Simulation summary

Formula  Space group  Case  Theory  Remark  Result
Ta2Si  Fm-3m  -  PBE  -  lattice parameter a 6.047 Å
CeNi2SiGe  I4mm  (100) surface, 4.1 Å film  PBE  -  N(E) within ~0.2 eV of EF 1.710 states/eV per atom
gallium antimonide-I  -  (110) facet, 11.0 Å slab  PBEsol  doubtful: it includes the strain energy of another functional's geometry  surface energy 0.6 J/m²
RhCo2  Immm, #71  -  MACE-MPA-0 (machine-learned potential)  -  V/N 12 Å³/atom
CsBrF  I4/mmm, #139  (110) facet, 9.1 Å slab  LDA  -  ionization potential (IP) 5.9 eV
Ge7Si5  Cm, #8  neutral Si-site vacancy (site 4 of 5), 36-site supercell, μ_Si at the Si-rich limit  SevenNet-0 (machine-learned potential)  -  E_f 1.3 eV
tantalum nitride  -  (11-20)-oriented film, thickness ~9 Å, W replacing the outermost Ta atoms  PBEsol  -  N(E) within ~0.2 eV of EF 0.441 states/eV per atom
Ge3Si7  Cm  Ga substituting for Si (site 5 of 7), 1 in 21  PET-OMat-S (machine-learned potential)  -  substitution energy 0.3 eV
K2Ba3SrCa2  R3m, #160  -  LDA  doubtful: it includes the strain energy of another functional's geometry  formation energy per atom 0.2 eV per atom
MgCuZn  Imma, #74  Cd-on-Mg substitution, dopant: Cd, 25%  vdW-DF-cx  -  N(E) within ~0.4 eV of EF 0.229 states/eV per atom
NiAs-type chromium monotelluride  -  (11-20) facet, 10.1 Å slab  PBEsol  -  surface energy 0.7 J/m²
Al2Ni  P-3m1, #164  (11-20) facet, 5.6 Å slab  PBE  -  surface energy 1.4 J/m²
AgAl  Pm, #6  Zn-on-Al substitution (site 2 of 4), 1/16 substitution  r2SCAN  -  substitution energy 0.1 eV
CoTi  Pm-3m, #221  (110) facet, 4.2 Å slab  PBEsol  doubtful  ⟨dNN⟩ 2.358 Å; film thickness (nucleus to nucleus) 2.134 Å; minimum distance between any two atoms 2.358 Å
HfZrCN  P4/mmm, #123  neutral N-site vacancy, periodic cell with 32 atoms  PBE  -  N(E) within ~0.4 eV of EF 0.246 states/eV per atom
WSSe  R3m, #160  two-dimensional (2D) nanosheet, 1L  LDA  -  harmonic mean of the directional hole effective masses 0.473 mₑ
beta-H2CoO2  -  -  rev-vdW-DF2  doubtful: the average over energy may be far from the value at the Fermi level itself, and can even change the other way  N(E) within ~0.2 eV of EF 0.918 states/eV per atom
scandium oxide  R-3c, #167  (0001) facet, 9.4 Å slab  PBEsol  -  EA 3.9 eV
In2GaSb3  Imm2, #44  (010) facet, 20.3 Å slab  LAK  -  ionization potential (IP) 4.6 eV
zinc-blende Si0.5Ge0.5  F-43m, #216  -  r2SCAN  -  largest normal-mode wavenumber at the simulation cell's Brillouin-zone center 414.8 1/cm; mixing energy relative to Si and Ge in the Fd-3m structure 13.78 meV/atom
ordered In0.25Al0.75N  Cm, #8  -  HSE03  -  computed VBM–CBM gap 3.3 eV
TaAsP  C2/m, #12  (110) facet, 12.3 Å slab  r2SCAN  -  surface energy 1.5 J/m²
InGaS2  P-6m2  neutral In-on-Ga antisite, 32-atom cell, from the pure elements  PBE+D3(BJ)  -  E_f 0.3 eV
ordered Mg0.6Zn0.4O  R-3m, #166  neutral O-site vacancy (next to 6 Mg), 40-atom supercell, referenced to the pure elements  LDA  doubtful: it includes the strain energy of another functional's geometry  E_f 7.4 eV
ordered GeTe0.75Se0.25  R3m, #160  -  LDA  -  incompressibility 46 GPa
KLiMnO2  C2/m, #12  -  PBE+U  -  largest atomic spin magnetic moment 4.482 μ_B
VWCN  R3m, #160  (11-20) facet, 4.6 Å slab  r2SCAN  doubtful: it includes the strain energy of another functional's geometry  surface energy 2.6 J/m²
Cs3BiSbBr9  P3m1  -  LDA  -  electron effective mass 0.33 mₑ
Sc4AlInN6  Cm, #8  -  PBEsol  -  formation energy per atom -1.5 eV per atom
Cu3Au-type Sc3In  -  (111) facet, 10.3 Å slab  LDA  doubtful: it includes the strain energy of another functional's geometry  surface energy 1.4 J/m²
alpha-LiSiNO  -  neutral antisite Li on the Si sublattice, periodic cell with 32 atoms  PW91  doubtful  net μ_spin per cell 0.079 μ_B; largest atomic spin magnetic moment 0.145 μ_B
TaSSe  P63mc, #186  two-dimensional (2D) nanosheet, 1L  PBE+D3(BJ)  -  N(E) within ~0.2 eV of EF 0.795 states/eV per atom